Simulation summary

compound  space group  method  remark  enthalpy of formation [eV atom⁻¹]  experiment
carrollite (copper cobalt sulfide)  -  GGA-PBE  -  -0.42  -
cubic potassium hexabromotellurate  -  GGA-PBE  -  -1.11  -
LiCuGa$_{2}$Se$_{4}$  I$\bar{4}$, #82  r²SCAN  -  -0.82  -
SnSSe  P2$_{1}$/m, #11  optB88-vdW  -  -0.38  -
CdSn$_{3}$S$_{4}$  R$\bar{3}$m, #166  AM05  doubtful: it includes the strain energy of another functional's geometry  -0.52  -
Pb$_{5}$S$_{4}$Te  I$\bar{4}$m2, #119  PET-OMat-S (machine-learned potential)  -  -0.36  -
Cs2LiGaCl6  P4/mmm  PET-OMat-S (machine-learned potential)  -  -1.72  -
Sn$_{3}$Zn$_{2}$O$_{5}$  R$\bar{3}$m, #166  GGA-PBE  -  -0.89  -
CuAu-ordered InGaSb$_{2}$  -  LDA  -  -0.10  -
CsAlSiO$_{4}$  Pnc2, #30  RPBE  doubtful: it includes the strain energy of another functional's geometry  -2.55  -
AlPS2Te2  C2  PET-OMAD-S+D3(BJ) (machine-learned potential)  -  -0.25  -
Ti$_{3}$MoSi$_{3}$Ge  Pm, #6  GGA-PBEsol  -  -0.47  -
La$_{3}$AlC  Pm$\bar{3}$m, #221  PET-MAD-S 1.6 (machine-learned potential)  -  -0.33  -
Li$_{2}$Al$_{2}$Se$_{3}$Te  C2, #5  PET-MAD-S 1.6+D3(BJ) (machine-learned potential)  -  -1.15  -
Ta$_{3}$Mo$_{3}$ZnGe  R3, #146  GGA-PBE  -  -0.10  -
LaCu$_{2}$  P6/mmm, #191  r²SCAN  -  -0.20  -
RuPdNiSi6  Imm2  PET-OMat-S (machine-learned potential)  -  -0.32  -
HfZrTi2O8  Pmm2  r²SCAN  doubtful: it includes the strain energy of another functional's geometry  -3.42  -
Li$_{3}$Fe$_{3}$PdO$_{8}$  R$\bar{3}$m, #166  r²SCAN  -  -1.63  -
NaCu$_{3}$O$_{2}$  R$\bar{3}$m, #166  GGA-PBE  doubtful: it includes the strain energy of another functional's geometry  -0.64  -
CdSnMoO6  P312  LAK  -  -1.88  -
AlPSe$_{3}$  R$\bar{3}$, #148  vdW-DF-cx  doubtful: it includes the strain energy of another functional's geometry  -0.36  -
LaOBiSe2  P4/nmm  PBE+D3(BJ)  -  -1.78  -
In$_{2}$GaN$_{3}$  P3m1, #156  LDA  doubtful: it includes the strain energy of another functional's geometry  -0.32  -
LaPt2GeSn  Pmm2  MS2  doubtful: it includes the strain energy of another functional's geometry  -0.98  -
Sn2Ge3Se5  C2/m  GGA-PBEsol  -  -0.31  -
HFeO$_{2}$  Pnma, #62  TPSS  doubtful: it includes the strain energy of another functional's geometry  -1.09  HFeO2 (goethite (α), Pnma): formation enthalpy -134.27 kcal/mol (298 K)
CoNi3SiGe3  Pm  GGA-PBE  -  -0.28  -
Cd3S2Se  P2/m  PET-OMat-S (machine-learned potential)  -  -0.49  -
Fe3SbO4F3  R32  PBE+U  -  -1.94  -
Co20Al3C6  Fm-3m  GGA-PBE  -  -0.03  -
Cu3Al  P63/mmc  SevenNet-0 (machine-learned potential)  -  -0.20  Cu3Al (phase not stated): formation enthalpy -16.8 kcal/mol (298 K)